At the mBEEF level, trigonal ordered Mg0.125Cd0.875Te (space group P3m1, No. 156) (remark: doubtful: it includes the strain energy of another functional's geometry) shows a formation energy of -0.61 eV/atom.
According to PBEsol, Cu2HgSnSe3Te (space group Cm) has a formation energy of -0.21 eV/atom.
At the LAK level, hexagonal LaIrZn (space group P-6m2, No. 187) shows a formation energy of -0.68 eV/atom.
At the LDA level, ZnHfBi (space group P4/nmm) (remark: doubtful: it includes the strain energy of another functional's geometry) shows a formation energy of -0.21 eV/atom.